gas-phase reaction Ta(N(CH3)2)5 + N2H4 → Ta(N(CH3)2)4(NH2NH) + HN(CH3)2 / ωB97X-D3(BJ) / length of the reacting Ta–N bond in the first reactant 2.02 angstrom / Mayer bond order of the reacting Ta-N bond in the first reactant 1.10 / Ta Hirshfeld charge (first reactant) 0.73 e / R_H–N (reacting bond in reactant 2) 1.02 angstrom / BO_Mayer(H–N) of the reacting bond in reactant 2 0.99
gas-phase product complex Ta(N(CH3)2)4(OOH)·HN(CH3)2 from the protonolysis Ta(N(CH3)2)5 + H2O2, spin multiplicity 1 / ωB97X-D3(BJ) / length of the Ta–N bond that is cleaved in the reaction 2.42 angstrom / Ta–N Mayer BO (bond cleaved in the reaction) 0.34 / length of the H–O bond that is cleaved in the reaction 2.10 angstrom / H–O Mayer BO (bond cleaved in the reaction) 0.00 / r(Ta–O) for the bond made in the reaction 2.02 angstrom / Mayer bond order (MBO) of the Ta–O bond created during the reaction 1.00